{"compound": "beta-Si3N4", "space_group": "P63/m", "system": "P on Si's site, charge +1, atom: N with 1 P at 1.65 Å and 2 Si at 1.78 Å, 1.7 Å from the defect", "method": "DFT-r2SCAN", "ground-state q_Bader(N) [e]": -2.23, "shift in the QTAIM atomic charge of N from its value in the defect-free crystal [e]": 0.08}